We ran DFT (LDA) on LaY2In3Se6 [C2/m] (remark: doubtful: it includes the strain energy of another functional's geometry) and found that its excess enthalpy over a mechanical mixture of R-3m YInSe2 and R-3m LaInSe2 is 3.825 meV atom⁻¹.